Simulation summary

According to r2SCAN+rVV10, lone iridium adatom on suspended monolayer graphene with a subnanometre pore of one missing C6 ring, its 6 rim atoms replaced by oxygen (at its energetically most favourable site) (remark: a lower state that displaces an atom of the sheet isn't counted) has a distance from the sheet's mid-plane of 0.03 Å, a Bader charge of Ir of 0.64 e, a Hirshfeld moment of Ir of 0.13 μB, a net spin moment of 1 μB, a shortest Ir-C distance of 1.88 Å and a shortest Ir-O distance of 1.93 Å. According to r2SCAN+rVV10, a single In adatom on free-standing monolayer h-BN containing a B monovacancy with its 3 edge atoms substituted by O (at its final position after adsorption) (remark: this method missed its lab check) has a distance from the sheet's mid-plane of 2.55 Å. At the r2SCAN+rVV10 level, single Sn atom on freestanding pristine monolayer TiS2 in the 1T phase (at its final position after adsorption) (remark: this method missed its lab check) shows a distance from the sheet's mid-plane of 3.17 Å. According to r2SCAN+rVV10, one Cd atom on free-standing graphene with a six-atom hole (one ring) whose 6 rim atoms are replaced by N (where it lands) (remark: this method missed its lab check) has a distance from the sheet's mid-plane of 0.00 Å. At the r2SCAN+rVV10 level, one Pt atom on free-standing monolayer 1H-WSe2 with two neighbouring empty Se columns (where it lands) (remark: this method missed its lab check) shows a distance from the sheet's mid-plane of 1.91 Å. At the r2SCAN+rVV10 level, single Cu atom on freestanding pristine monolayer 1H-WS2 (TS for passing through the sheet) shows a distance from the sheet's mid-plane of 0.00 Å, a Bader charge of Cu of 0.24 e, a Hirshfeld moment of Cu of 0.12 μB, a net spin moment of 1 μB, a shortest Cu-W distance of 2.21 Å and a shortest Cu-S distance of 2.38 Å. At the r2SCAN+rVV10 level, one Co atom on free-standing pristine monolayer GaSe (where it lands) (remark: this method missed its lab check) shows a distance from the sheet's mid-plane of 2.98 Å. At the rev-vdW-DF2 level, single Al atom on freestanding pristine monolayer 1H-TaS2 (TS for passing through the sheet) shows a distance from the sheet's mid-plane of 1.14 Å, a Bader charge of Al of 2.19 e, a Hirshfeld moment of Al of 0.00 μB, a net spin moment of 0 μB, a shortest Al-S distance of 2.14 Å and a shortest Al-Ta distance of 2.79 Å.